Simulation summary

Calculations on In<sub>2</sub>BSb<sub>3</sub> (I-4m2) with r²SCAN yield an enthalpy of formation of 0.18 eV/atom.
With PBEsol, we obtain for CaAuZn2 (Cmcm) an enthalpy of formation of -0.45 eV/atom.
With PBEsol, we obtain for Sc<sub>2</sub>Ge<sub>2</sub>O<sub>7</sub> (P2<sub>1</sub>/c) an enthalpy of formation of -2.63 eV/atom.
With r²SCAN, we obtain for Bi<sub>2</sub>TbLi<sub>3</sub> (P-3m1) an enthalpy of formation of -0.84 eV/atom.
With LAK, we obtain for Al<sub>2</sub>InP<sub>2</sub>Sb (I-4m2) (remark: doubtful: it includes the strain energy of another functional's geometry) an enthalpy of formation of -0.42 eV/atom.
With MACE-MPA-0 (machine-learned potential), we obtain for Co2PdNi (P3m1) an enthalpy of formation of 0.06 eV/atom.
Calculations on Cr<sub>3</sub>Hf<sub>3</sub>As<sub>2</sub>P (P-6) with r2SCAN+rVV10 yield an enthalpy of formation of -0.69 eV/atom.
With PBEsol, we obtain for LaRhAl2 (Cmcm) an enthalpy of formation of -0.77 eV/atom.